Task: estimate the r2SCAN+rVV10 result for H2 adsorbed on a full inhibitor layer of acetic acid (bound by AcOH → C2H3O2* + H*; 3.2 per nm²) on clean C54-TiSi2(001) (1.57 nm² cell) (remark: the slab has a lower form).
Answer: shortest adsorbate–surface H–O distance (H of the adsorbate, O of the surface) 2.62 Å and net QTAIM (Bader) charge of the adsorbed species -0.01 e

Task: estimate the r2SCAN+rVV10 result for H2 adsorbed on amorphous WO3 with 4.1 OH per nm² (a model of tungsten's native oxide), carrying the product of O-H* + RuCp2 → O-Ru(C5H5)* + CpH (1.46 nm² cell) (remark: one patch of a glass that a learned potential made; the precursor's own reaction is doubtful).
Answer: shortest adsorbate–surface H–O distance (H of the adsorbate, O of the surface) 2.64 Å and net QTAIM (Bader) charge of the adsorbed species 0.00 e

Task: estimate the r2SCAN+rVV10 result for tetrakis(dimethylamido)titanium adsorbed on a full inhibitor layer of acetylacetone (enol) (bound by Hacac + OH* → C5H7O2* + H2O; 2.0 per nm²), less one molecule per cell, on amorphous TiO2 with 4.1 OH per nm² (1.46 nm² cell) (remark: one patch of a glass that a learned potential made).
Answer: shortest adsorbate–surface H–O distance (H of the adsorbate, O of the surface) 2.35 Å, h(Ti) of the precursor above the uppermost heavy atom of the unperturbed layer -0.1 Å and net QTAIM (Bader) charge of the adsorbed species 0.03 e

Task: estimate the r2SCAN+rVV10 result for H2 adsorbed on TiN(111), with a full layer of O in the places of the next N, and H on one O in three, carrying the product of O-H* + CoCp2 → O-Co(C5H5)* + CpH (0.93 nm² cell) (remark: the precursor's own reaction is doubtful).
Answer: shortest adsorbate–surface H–O distance (H of the adsorbate, O of the surface) 2.54 Å and net QTAIM (Bader) charge of the adsorbed species 0.00 e

Q: What does r2SCAN+rVV10 give for H2 adsorbed on Cu2O(100) with 5.6 bridging OH per nm² (a model of copper's native oxide), carrying the product of MoCp2H2 → MoH(C5H5)2* + H* (1.43 nm² cell)?
A: The shortest adsorbate–surface H–O distance (H of the adsorbate, O of the surface) is 2.62 Å and the net QTAIM (Bader) charge of the adsorbed species is -0.01 e.

Q: What does r2SCAN+rVV10 give for H2 adsorbed on β-Si3N4(0001) with 6.0 OH and 6.0 NH per nm², carrying the product of Mo(cht)(CO)3 → Mo(cht)(CO)2* + CO (1.50 nm² cell) (remark: the precursor's own reaction is doubtful; the slab has a lower form)?
A: The shortest adsorbate–surface H–O distance (H of the adsorbate, O of the surface) is 2.73 Å and the net QTAIM (Bader) charge of the adsorbed species is 0.00 e.

Q: What does r2SCAN+rVV10 give for H2 adsorbed on amorphous HfO2 surface with 6.7 OH per nm², after Ru(cymene)(chd) adsorption via H transfer from O-H* to chd, giving O-Ru(cymene)(chd·H)* (1.19 nm² cell) (remark: one patch of a glass that a learned potential made)?
A: The shortest adsorbate–surface H–O distance (H of the adsorbate, O of the surface) is 2.44 Å and the net QTAIM (Bader) charge of the adsorbed species is -0.01 e.

Task: estimate the r2SCAN+rVV10 result for HCl adsorbed on a full inhibitor layer of acetic acid (bound by AcOH + OH* → C2H3O2* + H2O; 0.7 per nm²) on methylated amorphous SiO2 (a model of SiOCH), with 2.8 Si-CH3 and 1.4 OH per nm² (1.45 nm² cell) (remark: one patch of a glass that a learned potential made; the slab may have a lower form).
Answer: shortest adsorbate–surface H–O distance (H of the adsorbate, O of the surface) 1.85 Å and net QTAIM (Bader) charge of the adsorbed species -0.02 e

Task: estimate the r2SCAN+rVV10 result for H2 adsorbed on AlN(0001), with NH2 on three in four of the top Al atoms and NH3 on the rest, carrying the product of Mo(MeCp)(CO)2(NO) → Mo(MeCp)(CO)(NO)* + CO (1.00 nm² cell) (remark: the polar slab has an unscreened field).
Answer: shortest adsorbate–surface H–O distance (H of the adsorbate, O of the surface) 2.86 Å and net QTAIM (Bader) charge of the adsorbed species 0.00 e

Q: What does r2SCAN+rVV10 give for tricarbonyl(trimethylenemethane)ruthenium adsorbed on a full inhibitor layer of butylphosphonic acid (bound by BuPO3H2 → PC4H10O3* + H*; 2.8 per nm²), less one molecule per cell, on wurtzite CoO(0001) with 5.7 bridging OH per nm² (a model of native cobalt oxide) (1.40 nm² cell)?
A: The shortest adsorbate–surface H–O distance (H of the adsorbate, O of the surface) is 2.40 Å, the h(Ru) of the precursor above the uppermost heavy atom of the unperturbed layer is -1.5 Å and the net QTAIM (Bader) charge of the adsorbed species is -0.02 e.

Task: estimate the r2SCAN+rVV10 result for bis(ethylcyclopentadienyl)ruthenium adsorbed on a full inhibitor layer of (dimethylamino)trimethylsilane (bound by SiMe3(NMe2) + H* → SiC3H9* + C2H7N; 2.3 per nm²), less one molecule per cell, on hydroxylated rutile SnO2(110), with 4.7 terminal OH and 4.7 bridging OH per nm² (1.29 nm² cell) (remark: sensitive to the slab's thickness).
Answer: shortest adsorbate–surface H–O distance (H of the adsorbate, O of the surface) 2.45 Å and net QTAIM (Bader) charge of the adsorbed species 0.10 e

Q: What does r2SCAN+rVV10 give for H2 adsorbed on disordered RuO2 layer on Ru(0001), with 3.8 OH per nm² (a model of ruthenium's native oxide), carrying the product of WF6 → WF5* + F* (with further changes of bonds) (1.57 nm² cell) (remark: one patch of a glass that a learned potential made; the precursor's own reaction is doubtful)?
A: The shortest adsorbate–surface H–O distance (H of the adsorbate, O of the surface) is 2.46 Å and the net QTAIM (Bader) charge of the adsorbed species is 0.01 e.